We ran r2SCAN on Ag2Ta3 (space group C2/m, no. 12) and found that its total magnetic moment per atom is 0.00 Bohr magnetons per atom. We ran r2SCAN on TiVB3 (space group Cmcm) and found that its total magnetic moment per atom is 0.00 Bohr magnetons per atom.